With r2SCAN+rVV10, we obtain for the (20-1) surface of Mo3Ga3Ge2As (space group C2) a work function of 4.64 eV. With r2SCAN+rVV10, we obtain for CaLa₄Si₃O₁₃ (space group No. 147) an energy of formation of -3.62 eV per atom. Calculations on substitutional nickel on the copper site in sulvanite-type copper tantalum sulfide with the study of a defect (r2SCAN, against HSE06's band edges) yield a defect's formation energy in mid-gap, under the growth that favours it of 0.43 eV. With r²SCAN, we obtain for W₂Be (space group No. 140) a bulk modulus of 281 GPa.